{"compound": "Rh", "space_group": "Fm-3m", "system": "Zn on Rh's site at the 1/2⟨110⟩ edge dislocation, Burgers vector 1/2⟨110⟩, line along ⟨112⟩, glide plane (111), one defect per 9.3 Å of line", "method": "r2SCAN on PBEsol geometries", "remark": "this method missed its lab check in other metals", "binding energy to the dislocation (positive if they attract) [eV]": 0.29}
{"compound": "wurtzite AlN", "space_group": "P63mc", "system": "As atom occupying an Al lattice site", "method": "DD-RSH-CAM", "remark": "a charge may not be stable; a further charge may be stable", "lowest stable charge [e]": -4}
{"compound": "wurtzite Al0.67Sc0.33N(0001) capacitor with short-circuited Mo(110) electrodes", "system": "8 cation planes thick, ordered alloy with zigzag chains of the rarer cation, bcc Mo strained to fit the film, abrupt single-domain model, with 2/3 N added for each outermost cation at its top interface, polarized away from the top interface, at the interface that the polarization points toward", "method": "r2SCAN+rVV10", "remark": "not checked against measurements; an electrode reconstructed", "distance from the film's outermost cations to the electrode's first plane [Å]": 2.60, "buckling of the electrode's first plane [Å]": 0.40, "Bader charge of the nearer half of the electrode [e/nm²]": -3.12, "mean Bader charge of the film's outermost N [e]": -2.21, "greatest height of the film's N beyond its outermost cations [Å]": -0.36}
{"compound": "Hf0.5Zr0.5O2 (polar orthorhombic Pca2₁) doped with Y on 6.25% of the cation sublattice and charge-balanced by vacancies on 1.56% of O sites", "system": "(111)-oriented film, ε = +3% (biaxial), one Hf15Zr15Y2O63 special quasirandom structure, monodomain, x1 along the long cell axis, x3 along P referenced to fluorite", "method": "GGA-PBEsol", "remark": "not checked against measurements", "piezoelectric constant e33 [C/m²]": -2.00, "piezoelectric constant e31 [C/m²]": -3.51, "piezoelectric constant e32 [C/m²]": -2.79, "piezoelectric constant e15 [C/m²]": -0.45, "piezoelectric constant e24 [C/m²]": 0.82}
{"compound": "the gas-phase dissociative ionization e⁻ + SiF2(NEtMe) → SiF(NEtMe) + F⁺ + 2 e⁻", "method": "CCSD(T)//ωB97X-D3(BJ)", "remark": "not checked against measurements", "thermochemical threshold energy at 0 K [eV]": 21.78}
{"compound": "gaseous HfF(OH)3", "system": "name: fluorotrihydroxohafnium", "method": "ωB97M-V//ωB97X-D3(BJ)", "remark": "not checked against measurements", "vertical ionization energy [eV]": 11.53, "adiabatic ionization energy [eV]": 10.94}
{"compound": "SiC", "space_group": "P63mc", "system": "indium replacing silicon at the carbon-core 90° Shockley partial basal dislocation, 4H polytype, Burgers vector 1/3⟨1-100⟩, line along ⟨11-20⟩, glide plane (0001), core structure: glide set, with the double-period reconstruction, one defect per 12.3 Å of line", "method": "r2SCAN meta-GGA", "distance from In to its nearest atom (in the bulk, charge -1) [Å]": 2.12, "Löwdin charge of In (in the bulk, charge -1) [e]": 0.66}
{"compound": "thermal ALD of TiSi2 on Si-terminated C49-TiSi2(021) (axes a < c < b) from Ti(N(CH3)2)4, then Si3H8", "system": "doses: 10 Pa for 2 s then 100 Pa for 10 s, with 5 s purges", "method": "a mean-field microkinetic model on optB88-vdW//rev-vdW-DF2 (worse than guessing on published processes)", "remark": "this model missed its lab check; the model has no sink for the precursor's carbon, so any that stays limits growth; no growth of TiSi2, with solid Si3N4 favoured; that may be false, as this functional puts deposition too far uphill", "net Si growth per cycle (200 °C) [atoms/nm²]": 0.00, "net Ti growth per cycle (200 °C) [atoms/nm²]": 0.00, "net Si growth per cycle (300 °C) [atoms/nm²]": 0.00, "net Ti growth per cycle (300 °C) [atoms/nm²]": 0.00, "net Si growth per cycle (400 °C) [atoms/nm²]": 0.00, "net Ti growth per cycle (400 °C) [atoms/nm²]": 0.00}
{"compound": "H-covered Si(001)-2×1, with its top layer of Ge", "system": "reaction H* + H* → H2(g) (recombinative desorption) at the two atoms of one dimer (Ge-H and Ge-H), lateral cell area of 2.36 nm²", "method": "transition-state theory on ωB97M-V//r2SCAN+rVV10", "remark": "r2SCAN+rVV10 missed its lab check on barriers", "log10 of the rate constant of crossing the barrier in s⁻¹ (400 °C)": -5.3, "log10 of the rate constant of crossing the barrier in s⁻¹ (600 °C)": -0.9, "log10 of the rate constant of crossing the barrier in s⁻¹ (800 °C)": 1.8, "log10 of the rate constant of crossing the barrier in s⁻¹ (1000 °C)": 3.7}
{"compound": "amorphous indium gallium oxide with an atomic In:Ga ratio of 3:1", "system": "O atom (bonded to 3 In and 1 Ga; 2.78 Å from the defect) at an O vacancy (charge +2; the missing O was bonded to 4 In; nearest metals In at 2.0 Å, In at 2.2 Å, In at 2.3 Å, In at 3.0 Å and Ga at 3.2 Å)", "method": "HSE06 on r2SCAN geometries", "remark": "such values missed their lab check; a learned potential made the glass", "quadrupole coupling C_Q of ¹⁷O [MHz]": 4.50}
{"compound": "Ge(OH)3-NH2 + HF reaction in water (Ge–N cleavage, cluster model of an oxidized Ge nitride surface)", "system": "associative pathway, 3 additional explicit waters, etchant concentration 1 mol/L", "method": "ωB97M-V/SMD//B3LYP-D4", "remark": "this method missed its lab check; a structure keeps a stray imaginary mode", "gas-phase electronic part of the Gibbs energy barrier at 25 °C [kJ/mol]": 82.6, "continuum solvation part of the Gibbs energy barrier at 25 °C [kJ/mol]": -29.4, "zero-point part of the Gibbs energy barrier at 25 °C [kJ/mol]": -11.9, "thermal enthalpy part of the Gibbs energy barrier at 25 °C [kJ/mol]": 3.5, "entropic (-TΔS) part of the Gibbs energy barrier at 25 °C [kJ/mol]": -9.2}
{"compound": "gas-phase reaction Al(CH3CH(CH2)CH3)2(EtCp) → Al(CH3CH(CH2)CH3)2 + EtCp", "method": "a collision-limit estimate on CCSD(T)//PBE0-D3(BJ) with Lindemann falloff", "remark": "not checked against measurements", "log10 of an upper bound on the rate constant in s⁻¹ (300 °C, in 100 Pa of N2)": -9.7}